{"compound": "MgVO2", "space_group": "C2/m", "system": "under uniaxial strain of -1% in the [100] direction", "method": "mBJ", "net spin moment [Bohr magnetons per atom]": 0.0}
{"compound": "GdOH", "space_group": "P4/nmm", "method": "GGA-PBEsol", "net spin moment [Bohr magnetons per atom]": 2.3}
{"compound": "CrRh2Sn", "space_group": "I4/mmm", "method": "TM", "net spin moment [Bohr magnetons per atom]": 0.0}
{"compound": "NdHI2", "space_group": "P63/mmc", "system": "+2.25% shear strain between [11-20] and [0001]", "method": "r2SCANh", "net spin moment [Bohr magnetons per atom]": 0.8}
{"compound": "Ti4TaCo5", "space_group": "P4/mmm", "method": "MS-B86bl", "net spin moment [Bohr magnetons per atom]": 0.4}
{"compound": "Nd2Ni2GeSi", "space_group": "P-6m2", "method": "r²SCAN", "net spin moment [Bohr magnetons per atom]": 1.1}
{"compound": "Fr2MnI2Cl4", "space_group": "I4/mmm", "method": "MGGAC", "net spin moment [Bohr magnetons per atom]": 0.3}
{"compound": "VSnS2Te2", "space_group": "P3m1", "method": "DFT-LDA", "net spin moment [Bohr magnetons per atom]": 0.1}
{"compound": "Cr3N", "space_group": "P-6m2", "method": "WC", "net spin moment [Bohr magnetons per atom]": 0.2}
{"compound": "spinel Ni2GeO4", "method": "PBEsol+SOC", "net spin moment [Bohr magnetons per atom]": 0.6}
{"compound": "AlNi3Pt4", "space_group": "I4/mmm", "method": "DFT-LDA", "net spin moment [Bohr magnetons per atom]": 0.0}
{"compound": "TiGe", "space_group": "P-6m2", "system": "constrained to the SnGe lattice", "method": "DFT-LDA", "net spin moment [Bohr magnetons per atom]": 0.1}
{"compound": "Co4Ni3Pt3Cu2", "space_group": "I4/mmm", "method": "r²SCAN", "net spin moment [Bohr magnetons per atom]": 0.9}
{"compound": "ZrVSe2Te2", "space_group": "P2/m", "method": "revTPSS", "net spin moment [Bohr magnetons per atom]": 0.2}
{"compound": "Na2NiO2", "space_group": "P-3m1", "method": "vdW-DF", "net spin moment [Bohr magnetons per atom]": 0.3}
{"compound": "YMoO3", "space_group": "Pnma", "method": "HSE", "remark": "not the ground state", "net spin moment [Bohr magnetons per atom]": 0.6}
{"compound": "FeIn", "space_group": "P6/mmm", "method": "GGA-PBEsol", "net spin moment [Bohr magnetons per atom]": 0.9}
{"compound": "Ba2MnO2Cl2", "space_group": "I4/mmm", "method": "HSE", "remark": "not the ground state", "net spin moment [Bohr magnetons per atom]": 0.7}
{"compound": "WCrSi2C4", "space_group": "P3m1", "method": "GGA-PBEsol", "net spin moment [Bohr magnetons per atom]": 0.1}
{"compound": "rhombohedral BiFeO3", "method": "GGA-PBEsol", "net spin moment [Bohr magnetons per atom]": 0.0, "observed": "BiFeO3 (perovskite): saturation moment per atom 0.01 μB (in a saturating field, 5 K, weak ferromagnetism of canted antiferromagnet, epitaxial film, SQUID magnetometry)"}
{"compound": "TaFeIr2", "space_group": "I-4m2", "method": "optB88-vdW", "remark": "not the ground state", "net spin moment [Bohr magnetons per atom]": 0.6}
{"compound": "Ca2Co3Pt", "space_group": "R-3m", "method": "DFT-LDA", "net spin moment [Bohr magnetons per atom]": 0.4}
{"compound": "BaNi2Si2O7", "space_group": "I4/mmm", "method": "r2SCAN+rVV10", "remark": "not the ground state", "net spin moment [Bohr magnetons per atom]": 0.3}
{"compound": "Cu2MnTiS2Se2", "space_group": "Fmm2", "method": "r2SCANh", "remark": "not the ground state", "net spin moment [Bohr magnetons per atom]": 0.6}
{"compound": "ZrCoNiSi2", "space_group": "I-4m2", "system": "under uniaxial strain of +2% in the [001] direction", "method": "r²SCAN", "net spin moment [Bohr magnetons per atom]": 0.3}
{"compound": "CrAuTe4", "space_group": "P2/m", "method": "r²SCAN", "remark": "not the ground state", "net spin moment [Bohr magnetons per atom]": 0.5}
{"compound": "CoPdSi", "space_group": "F-43m", "system": "on the lattice of IrPdSi", "method": "DFT-LDA", "net spin moment [Bohr magnetons per atom]": 0.0}
{"compound": "La2GaFeO6", "space_group": "R-3", "method": "DFT-LDA", "remark": "not the ground state", "net spin moment [Bohr magnetons per atom]": 0.5}
{"compound": "Rb2CrBr4", "space_group": "I4/mmm", "method": "GGA-PBEsol", "net spin moment [Bohr magnetons per atom]": 0.6}
{"compound": "Ca2MnI6", "space_group": "P-31m", "method": "rVV10", "net spin moment [Bohr magnetons per atom]": 0.6}
{"compound": "Sr3NiO4", "space_group": "R-3c", "method": "SOGGA", "net spin moment [Bohr magnetons per atom]": 0.2}
{"compound": "Co4PtNi", "space_group": "P6/mmm", "system": "at 3 GPa", "method": "DFT-LDA", "net spin moment [Bohr magnetons per atom]": 1.3}